Calculated properties

Task: estimate the r²SCAN+rVV10 with HSE06 band edges result for a hexagonal GaS(0001)/cubic BeS(111)B junction.
Answer: Ev(GaS) - Ev(BeS) -0.128 eV and Ec(GaS) - Ec(BeS) -1.93 eV

Q: What does r²SCAN+rVV10 give for cubic C(110) covered by tetragonal ZrO2(101), lattice match 2?
A: The minimum atom–atom distance between film and substrate is 1.42 Å.